Calculated properties

GGA-PBEsol predicts that the Ta_Ca^0 defect in calcium metatantalate (C2/m, no. 12) (36-atom supercell, elemental reference states) has an energy of formation of 5.5 eV. HSE gives the Ir_Ru defect in MgSc3Ru2 (P4/mmm, no. 123) (1 in every 8 substituted) a near-Fermi-level density of states (DOS, window half-width ≈ 0.4 eV) of 0.418 states/eV per atom. r2SCAN+SOC predicts that ScPdP(10-10) surface (P-62m, no. 189) (17.0-Å-thick slab) (remark: doubtful: it includes the strain energy of another functional's geometry) has a surface formation energy of 1.8 J m⁻². r²SCAN gives FePd5 (Cmmm) a near-Fermi-level density of states (DOS, window half-width ≈ 0.2 eV) of 0.702 states/eV per atom, a spin polarization near EF of -51.73 % and a maximum spin magnetic moment on a single atom of 3.518 μB.